With PBEsol, we obtain for trigonal KIrSe2 in No. 164 an energy of formation of -0.64 eV/atom.

With PBEsol, we obtain for tetragonal HfTiRuCo in No. 99 an energy of formation of -0.55 eV/atom.

Calculations on trigonal Hf3S3Se2Te in No. 156 with LDA (remark: doubtful: it includes the strain energy of another functional's geometry) yield an energy of formation of -1.41 eV/atom.

With LDA, we obtain for YRu3B2 in P6/mmm (remark: doubtful: it includes the strain energy of another functional's geometry) an energy of formation of -0.47 eV/atom.

Calculations on tetragonal U2Rh2Ga in No. 127 with rMS-RPBEl (remark: doubtful: it includes the strain energy of another functional's geometry) yield an energy of formation of -0.34 eV/atom.

Calculations on hexagonal Nb4AgAlC2 in No. 187 with PET-OMat-S (machine-learned potential) yield an energy of formation of -0.39 eV/atom.

With AM05, we obtain for Ba4Sn2Sb5 in P2/m (remark: doubtful: it includes the strain energy of another functional's geometry) an energy of formation of -0.77 eV/atom.

With rev-vdW-DF2, we obtain for trigonal Hf4TiSe8Te2 in No. 156 an energy of formation of -1.19 eV/atom.

With HSE06, we obtain for orthorhombic LuZr4In in No. 65 an energy of formation of -0.16 eV/atom.

Calculations on trigonal In2AlN3 in No. 156 with PET-OMat-S (machine-learned potential) yield an energy of formation of -0.36 eV/atom.

With r²SCAN+rVV10, we obtain for monoclinic CrMnSe4 in No. 12 (remark: doubtful: it includes the strain energy of another functional's geometry) an energy of formation of -0.68 eV/atom.

Calculations on orthorhombic SrPbHf2O6 in No. 51 (Pmma site ordering, fraction of unlike pairs = 33%) with MACE-MPA-0 (machine-learned potential) yield an energy of formation of -3.15 eV/atom.

With HSE06, we obtain for tetragonal Al2GaN2As in No. 107 (remark: doubtful: it includes the strain energy of another functional's geometry) an energy of formation of -0.21 eV/atom.

With PBEsol, we obtain for cubic YAl12 in No. 225 an energy of formation of 0.40 eV/atom.

With PET-OMat-S (machine-learned potential), we obtain for orthorhombic WTi2Si3 in No. 38 an energy of formation of -0.36 eV/atom.

Calculations on Ni6CuAgIn4 in I4/mmm with vdW-DF2 yield an energy of formation of 0.15 eV/atom.

Calculations on tetragonal LuAgSe2 in No. 113 with PBEsol yield an energy of formation of -1.15 eV/atom.

With PBEsol, we obtain for tetragonal ScMn2P2 in No. 139 an energy of formation of -1.00 eV/atom.

With HSE06, we obtain for tetragonal Sr2Sc2O5 in No. 123 (remark: doubtful: it includes the strain energy of another functional's geometry) an energy of formation of -3.28 eV/atom.

Calculations on Hg2Mg2STe3 in Pmmm with LDA (remark: doubtful: it includes the strain energy of another functional's geometry) yield an energy of formation of -0.56 eV/atom.

With r²SCAN, we obtain for BaSrCu3O5 in C2/m (C2/m order with 100% unlike pairs) an energy of formation of -1.65 eV/atom.

With r²SCAN, we obtain for monoclinic KLiMg3O4 in No. 8 an energy of formation of -2.52 eV/atom.

Calculations on Sc2GeO4 in Fd-3m with SevenNet-0 (machine-learned potential) yield an energy of formation of -2.71 eV/atom.

With PBEsol, we obtain for monoclinic Co2AgPd in No. 11 an energy of formation of 0.15 eV/atom.